ordered In0.5Al0.5P (space group R-3m, no. 166) / DFT (PBEsol) / formation energy -0.2 eV/atom